First-principles data

Within r²SCAN, a neutral vacancy on the N sublattice in Zr3GaN (space group Cmcm, #63) is found to have a total magnetic moment change ΔM upon vacancy formation of 0.00 Bohr magnetons.
A Cl interstitial defect in HgSn3SbP (space group P21/m, #11) was studied in r2SCAN+rVV10, where its M_tot(host cell + one Cl atom) − M_tot(host cell) equals 0.00 Bohr magnetons.
Within r²SCAN, CaCrO4 (space group I41/a) is found to have an electron polaron level below the CBM of 1.35 eV and an energy gain on self-trapping of an excess electron of 0.53 eV.
Within r²SCAN, delafossite LuAgO2 (01-12) is found to have a surface energy per unit area of 0.84 J/m^2.
Within r²SCAN, the (110) surface of Rb2HgF4 (space group I4/mmm) (remark: may be polar) is found to have a surface energy per unit area of 0.73 J/m^2.
LiCdAsO4 (space group Pnma) was studied in r2SCAN+rVV10, where its ΔE_f equals -1.72 eV atom⁻¹.
Ti2Cr3Si (space group P63/mmc) was studied in r²SCAN, where its mass density equals 5.86 g/cm³, its energy above the convex hull of competing phases equals 140 meV/atom, its cohesion energy equals 4.30 eV atom⁻¹ and its DOS(E_F) equals 0.89 per eV per atom.
Within r²SCAN, AgInSnS4 (space group Imma, #74) is found to have a compression modulus of 71 GPa.
Within r²SCAN, the (201) surface of Co5Ni7 (space group Cmmm) is found to have an E_vac − E_F of 4.95 eV.
Within r²SCAN, Nb2C (space group Pnma) is found to have a surface energy of the easiest face's energetically favored termination at the upper limit of the C chemical potential of 2.89 J/m^2.
Within r²SCAN, tetragonal ZrOS (space group P4/nmm) is found to have a mass density of 5.60 g/cm³, an energy above the convex hull of competing phases of 29 meV/atom and a cohesion energy of 6.58 eV atom⁻¹. In experiments on ZrOS (phase not stated), the density is 4.87 g/cm³.
tetragonal CaTiO3 was studied in r²SCAN, where its clamped-ion permittivity ε_∞ computed with the r2SCAN functional equals 5.63. Experimentally, CaTiO3 (Pnma) has an electronic permittivity of 6 (300 K).
Tb(SeO3)I (space group Pnma) was studied in G0W0@r2SCAN (remark: 4f levels left out), where its computed G0W0 band gap equals 5.69 eV.
Within r²SCAN, TiNbSbO6 (space group Pna21, #33) is found to have a ΔE_f of -2.60 eV atom⁻¹.
La3Pd4Ga4 (space group Immm, #71) was studied in r²SCAN, where its compression modulus equals 88 GPa.
InTaO4 (space group Cmmm, #65) was studied in r²SCAN, where its modulus of rigidity equals 86 GPa and its E equals 226 GPa.